nitrided SiO₂/4H-SiC(112̄0), Si atom (bonded to 1 H at 1.78 Å and 4 C at 1.89 to 1.95 Å; bonded to the added H; 6.8 Å into the 4H-SiC from the interface) at interstitial H (charge -1; 6.8 Å into the 4H-SiC from the interface) in a stack by r²SCAN ΔSCF on HSE06 geometries (remark: atoms' shifts narrowly missed their lab check; one small model of the interface; the frozen core made Si's shifts 12% too large in test molecules) → Si 2p core-level shift relative to the same atom in the defect-free structure -0.56 eV
zircon-type hafnium silicate, F–Si complex (F_O–Si_Hf), charge +1, atom: Si with 5 O at 1.70 to 1.99 Å and 1 Si at 2.55 Å, part of the defect by r²SCAN ΔSCF (remark: such values missed their lab check; the frozen core may make Si's shifts 10 to 20% too large) → ΔBE(Si 2p) vs. defect-free bulk 2.69 eV, initial-state term of ΔE_B(Si 2p) (defective minus perfect crystal) 2.91 eV, final-state contribution to the Si 2p core-level shift relative to the perfect crystal -0.22 eV
4H-SiC [P63mc], B on Si's site next to S on C's site, 4H polytype, charge +1, on the Si site with 4 C at 1.88 to 1.89 Å and the C site with 4 Si at 1.88 to 1.90 Å, atom: Si with 3 C at 1.84 Å and 1 S at 2.18 Å, 2.2 Å from the defect by PBEsol ΔSCF on r²SCAN geometries (remark: such values missed their lab check; the frozen core may make Si's shifts 10 to 20% too large) → silicon 2p core-electron binding energy minus its value at the same site in the defect-free lattice 0.87 eV, Si 2p core-level shift with respect to the site-averaged pristine bulk value 0.85 eV
SiO₂ on (001) silicon, Si atom (bonded to 1 O at 1.63 Å, 1 F at 1.77 Å and 2 Si at 2.32 Å; bonded to the added F; 1.1 Å into the Si from the interface) at a regular Si-Si bond with added F (charge +1; 0.2 Å into the amorphous SiO2 from the interface) in a stack by r²SCAN ΔSCF on HSE06 geometries (remark: atoms' shifts narrowly missed their lab check; one small model of the interface; the frozen core made Si's shifts 12% too large in test molecules) → Si 2p core-level shift relative to the same atom in the defect-free structure 1.90 eV
HfO₂/SiO₂/Si(001), Si atom (bonded to 3 O at 1.61 to 1.70 Å and 1 Si at 2.38 Å; 1.1 Å from the defect's centre; 1.2 Å into the amorphous SiO2 from the SiO2/HfO2 interface nearest the channel's upper face) at an O vacancy (charge 0; 1.6 Å into the amorphous SiO2 from the SiO2/HfO2 interface nearest the channel's upper face) in a stack by r²SCAN ΔSCF on HSE06 geometries (remark: atoms' shifts narrowly missed their lab check; one small model of the interface; a final state kept from drawing electrons into an empty level; the frozen core made Si's shifts 12% too large in test molecules) → Si 2p core-level shift relative to the same atom in the defect-free structure -0.43 eV
Si₀.₇₅Ge₀.₂₅(001)/SiO₂ heterostructure with the Si₀.₇₅Ge₀.₂₅ epitaxially strained to Si, Si atom (bonded to 3 Si at 2.32 to 2.37 Å and 1 Ge at 2.41 Å; 3.9 Å from the defect's centre; 6.3 Å into the Si0.75Ge0.25 from the interface) at a Ge vacancy (charge -2; 6.3 Å into the Si0.75Ge0.25 from the interface) in a stack by PBEsol ΔSCF on HSE06 geometries (remark: atoms' shifts narrowly missed their lab check; one small model of the interface; the alloy is an ordered stand-in; the frozen core made Si's shifts 12% too large in test molecules) → E_B(Si 2p) − ⟨E_B⟩(Si 2p inside defect-free Si₀.₇₅Ge₀.₂₅) -0.72 eV, initial-state contribution to the Si 2p core-level shift relative to the mean line position inside defect-free Si₀.₇₅Ge₀.₂₅ -0.71 eV, screening contribution to the Si 2p core-level shift, referenced to the average inside the Si₀.₇₅Ge₀.₂₅ without the defect -0.01 eV